First-principles data

LAK on r2SCAN geometries predicts that an In atom (bonded to 4 O; to 5 O without the defect; 2.65 Å from the defect) at an O vacancy holding one H (charge +1; as H on metal; the missing O was bonded to 2 In, 1 Ga and 1 Zn; nearest metals Zn at 2.1 Å, Ga at 2.2 Å, In at 2.6 Å, In at 2.7 Å and Ga at 3.3 Å) in amorphous InGaZnO4 of low density (4.75 g/cm³) (remark: such values missed their lab check, which had only other elements; a learned potential made the glass) has a quadrupole coupling C_Q of ¹¹⁵In of 397 MHz.
r2SCAN with semicore states predicts that an In atom (bonded to 6 O at 2.07 to 2.39 Å) in amorphous 4:1:1 indium-gallium-zinc oxide (pristine, quenched model 1) (remark: such values missed their lab check, which had only other elements; a learned potential made the glass; the sign means little, as η is near 1) has a quadrupole coupling C_Q of ¹¹⁵In of -198 MHz.
LAK on r2SCAN geometries predicts that an In atom (bonded to 4 O; to 5 O without the defect; 2.33 Å from the defect) at an O vacancy (charge 0; the missing O was bonded to 3 In; nearest metals In at 1.7 Å, In at 2.1 Å, In at 2.3 Å, In at 3.3 Å and In at 4.0 Å) in amorphous In2O3 (a-In2O3) (remark: such values missed their lab check, which had only other elements; a learned potential made the glass; the structure isn't a minimum in HSE06; it may ionize in a larger cell) has a quadrupole coupling C_Q of ¹¹⁵In of 229 MHz.
HSE06 on r2SCAN geometries gives an In atom (bonded to 4 O and 1 H; to 5 O without the defect; 1.92 Å from the defect) at an O vacancy holding one H (charge +1; as H on metal; the missing O was bonded to 1 In, 2 Ga and 1 Zn; nearest metals Ga at 1.8 Å, Ga at 2.1 Å, In at 2.2 Å, Zn at 2.4 Å and Zn at 3.6 Å) in amorphous 1:2:1 indium-gallium-zinc oxide (remark: such values missed their lab check, which had only other elements; a learned potential made the glass) a quadrupole coupling C_Q of ¹¹⁵In of 338 MHz.
DFT-r2SCAN gives an In atom (bonded to 6 O at 2.14 to 2.45 Å) in amorphous 3:1:2 indium-gallium-zinc oxide (pristine, quenched model 2) (remark: such values missed their lab check, which had only other elements; a learned potential made the glass) a quadrupole coupling C_Q of ¹¹⁵In of 221 MHz and a field-gradient asymmetry η of 0.62.
HSE06 on r2SCAN geometries gives an In atom (bonded to 6 O; 3.91 Å from the defect) at interstitial H (charge -1; as H on metal; nearest metals In at 1.8 Å, Ga at 2.6 Å, Zn at 2.7 Å, Zn at 2.7 Å and In at 2.7 Å) in amorphous 2:1:1 indium-gallium-zinc oxide (remark: such values missed their lab check, which had only other elements; a learned potential made the glass; usually not the lowest form at this charge; includes a lasting rearrangement of the glass) a quadrupole coupling C_Q of ¹¹⁵In of -180 MHz.
HSE06 on r2SCAN geometries predicts that an In atom (bonded to 6 O; 2.53 Å from the defect) (the higher in coupling of 2 such) at interstitial H (charge +1; as a hydroxyl; nearest metals In at 2.5 Å, In at 2.5 Å, In at 3.0 Å, In at 3.0 Å and In at 3.0 Å) in amorphous 5:1:3 indium-gallium-zinc oxide (remark: such values missed their lab check, which had only other elements; a learned potential made the glass) has a quadrupole coupling C_Q of ¹¹⁵In of -82 MHz.
LAK on r2SCAN geometries predicts that an In atom (with a share of the trapped electrons; neighbours O at 2.14, 2.15, 2.31 and 2.33 Å; nearest metal In at 3.04 Å; 2.55 Å from the defect) at interstitial H (charge -1; as a hydroxyl; nearest metals In at 2.5 Å, In at 2.6 Å, In at 2.7 Å, Zn at 2.8 Å and In at 2.8 Å) in amorphous 3:1:1 indium-gallium-zinc oxide (remark: such values missed their lab check, which had only other elements; a learned potential made the glass; metals trap two of the electrons, and in HSE06 such forms are almost never as stable as charge +1; includes a lasting rearrangement of the glass) has a quadrupole coupling C_Q of ¹¹⁵In of -421 MHz and a field-gradient asymmetry η of 0.30.
HSE06 on r2SCAN geometries predicts that an In atom (bonded to 6 O at 2.14 to 2.21 Å) in a-InGaO (In:Ga = 2:1) (pristine, quenched model 2) (remark: such values missed their lab check, which had only other elements; a learned potential made the glass) has a quadrupole coupling C_Q of ¹¹⁵In of -96 MHz.
HSE06 on r2SCAN geometries predicts that an In atom (bonded to 5 O; 3.50 Å from the defect) at interstitial H (charge -1; as a hydroxyl; nearest metals Zn at 2.4 Å, Zn at 2.5 Å, In at 2.7 Å, Zn at 2.8 Å and Zn at 3.3 Å) in amorphous In-Ga-Zn oxide (In:Ga:Zn = 1:1:2) (remark: such values missed their lab check, which had only other elements; a learned potential made the glass; metals trap two of the electrons, and in HSE06 such forms are almost never as stable as charge +1; includes a lasting rearrangement of the glass) has a quadrupole coupling C_Q of ¹¹⁵In of 283 MHz.
DFT-r2SCAN predicts that an In atom (bonded to 6 O at 2.13 to 2.31 Å) in a-InGaO (In:Ga = 1:2) (pristine, quenched model 1) (remark: such values missed their lab check, which had only other elements; a learned potential made the glass; the sign means little, as η is near 1) has a quadrupole coupling C_Q of ¹¹⁵In of 155 MHz and a field-gradient asymmetry η of 0.98.
r2SCAN with semicore states gives an In atom (bonded to 5 O at 2.12 to 2.23 Å) in amorphous 5:1:6 indium-gallium-zinc oxide (pristine, quenched model 4) (remark: such values missed their lab check, which had only other elements; a learned potential made the glass) a quadrupole coupling C_Q of ¹¹⁵In of -106 MHz.